FE Hf0.5Zr0.5O2(111) (Pca2_1) between (111)-oriented platinum plates with no voltage across them, 10 cation layers thick, ordered cation sublattice, fcc Pt matched to the film's in-plane cell, single-domain model with abrupt interfaces, polarization taken relative to cubic fluorite, P-head interface by r2SCAN+rVV10 (remark: not checked against measurements; an electrode reconstructed) -> interfacial Zr–Pt contact density (Zr in the film, Pt in the electrode) 13.3 per nm², minimum Zr(film)–Pt(electrode) interatomic distance d_min 2.88 Å, average length of interfacial contacts between Zr atoms of the film and Pt atoms of the electrode 3.25 Å